formula, space group, method, remark, highest optical phonon frequency at Γ [cm^-1]
C10H12Br2CuN4O2, "P-1, No. 2", PET-OMat-S+D3(BJ) (machine-learned potential), without LO-TO splitting, 3149
Ag8BiCa2Sb, "P-4m2, No. 115", DFT (PBEsol), without LO-TO splitting, 222